Computed values

When Sc2GaAlO6 (Cm) (-3% uniaxial strain along [010]) is calculated with r²SCAN, the calculated E_g is 3.40 eV. We ran r²SCAN+D3(BJ) on Cd₆S₃SeTe₂ (P3m1) and found that its calculated E_g is 0.49 eV. We ran GW (G0W0@PBE) on AlInScN₃ (I4mm) (+2% [110] uniaxial strain) and found that its calculated E_g is 2.01 eV. When Ga5AlAs6 (Cm) (+0.5% biaxial strain in the (001) plane) is calculated with HSE06@PBE, the calculated E_g is 1.25 eV. When Al₃InO₆ (R3) ((101̄0) biaxial strain, ε = +1.5%) is calculated with TPSS, the calculated E_g is 3.45 eV. We ran HSE on a sheet of ZrTiSeS3O2 and found that its calculated E_g is 1.62 eV. When GaInTe₂ (I222) (-1% [100] uniaxial strain) is calculated with GGA-PBE (remark: doubtful: the gap is so narrow that the bands may be crossed or inverted), the calculated E_g is 0.05 eV. When tellurium(II) chloride (P4₂/mnm) is calculated with HSE, the calculated E_g is 1.69 eV. We ran GW (G0W0@PBE) on silver(I) bromide (Fm3̄m) (constrained to the AgCl lattice) and found that its calculated E_g is 1.76 eV. In the lab, unstrained AgBr (Fm-3m) shows a band gap of 2.68 eV (indirect). We ran r²SCAN on PtNiGeSi (Pm) and found that its calculated E_g is 0.00 eV. When W₂SSeTe₂ (P3m1) (pressure: 1 GPa) is calculated with GW (G0W0@PBE), the calculated E_g is 0.97 eV. We ran GGA-PBEsol on LaVMo2 (P2/m) and found that its calculated E_g is 0.00 eV. When AgRbO (I4/mmm) (I4̄m2 starting geometry) is calculated with r²SCAN+D3(BJ), the calculated E_g is 1.86 eV. We ran r²SCAN on cubic strontium titanium oxide (Pm3̄m) and found that its calculated E_g is 2.41 eV. In experiments on SrTiO3 (Pm-3m), the band gap is 3.2 eV (298 K). We ran GGA-PBE on AlGa₃N₄ (Pm) and found that its calculated E_g is 2.53 eV. When Al0.25Ga0.75N (alloy, amorphous) is measured, the optical gap is 4.1 eV (film, from transmission cutoff near 300 nm, UV-visible transmission). When GaBPSb (P3m1) ((101̄0) biaxial strain, ε = -0.8%) is calculated with HSE06@PBE, the calculated E_g is 1.12 eV. When Al₃InSb₂As₂ (Amm2) is calculated with GW (G0W0@PBE), the calculated E_g is 0.92 eV. We ran GGA-PBE on Hf₂W₃Si₁₀ (C2/m) and found that its calculated E_g is 0.00 eV. When Sn₃GeO₈ (P2) is calculated with HSE06@PBE, the calculated E_g is 3.03 eV. When wurtzite gallium(III) nitride (P6₃mc) (+1% [11̄00] uniaxial strain) is calculated with PBE0@PBE, the calculated E_g is 3.80 eV. As measured, unstrained GaN (2H, P63mc) has a band gap of 3.39 eV (direct). When Al₂GaInP₄ (P3m1) (P3m1 site ordering, fraction of unlike pairs = 10%) is calculated with PW91, the calculated E_g is 1.08 eV. When BiAlPb₂O₆ (Fm3̄m) (pressure: 6 GPa) is calculated with PBE+D3(BJ), the calculated E_g is 0.42 eV. We ran WC on CaF2-type cobalt disilicide ((001) biaxial strain, ε = -1.5%) and found that its calculated E_g is 0.00 eV. We ran PBE+D3 on delafossite AlAuO₂ (R3̄m) (pressure: 3 GPa) and found that its calculated E_g is 0.00 eV.